Within rev-vdW-DF2//r2SCAN+rVV10, TiF₄ adsorbed on hydroxylated α-cristobalite SiO₂(101) with 4.9 single Si–OH groups per nm² (coverage 0.61 × 10¹⁴ cm⁻², molecular state) (remark: the same calculation in r2SCAN+rVV10 missed its lab check) is found to have an adsorption energy (negative if bound) of -0.76 eV. Hf(NMe2)4 adsorbed on hydroxylated monoclinic HfO2(001), with 7.6 bridging OH per nm² (coverage 0.95 × 10¹⁴ cm⁻², molecular state) was studied in ωB97M-V//r2SCAN+rVV10 (remark: not checked against measurements; at best metastable, as a reacted form is lower in r2SCAN+rVV10), where its adsorption energy (negative if bound) equals -2.74 eV. HNEt2 adsorbed on Si(100)-(2×1), with one OH and one H on each dimer, and every OH on the same side of the row (coverage 0.85 per nm², intact) was studied in HSE06-D3//r2SCAN+rVV10 (remark: not checked against measurements), where its adsorption energy (negative if bound) equals -0.94 eV. Within r2SCAN+rVV10, N₂O adsorbed on an amorphous Al₂O₃ surface carrying 7.2 F per nm² (coverage 0.90 × 10¹⁴ cm⁻², molecular state) (remark: not checked against measurements; one small patch, and a learned potential made the glass; the surface is metastable, as it has a lower form) is found to have an adsorption energy (negative if bound) of -0.60 eV.